compound  symmetry  theory  remark  highest Γ-point phonon frequency [cm^-1]
KLi2Bi  R-3m  PET-OMAD-S+D3(BJ) (machine-learned potential)  without LO-TO splitting  368